DFT results

TiSiO4 (Pnc2), -3% biaxial strain in the (001) plane by GGA-PBE => hole mass (harmonic mean over directions) 1.524 m_e, energy relative to the unstrained cell 28.73 meV/atom, mean in-plane stress, positive in tension -16.43 GPa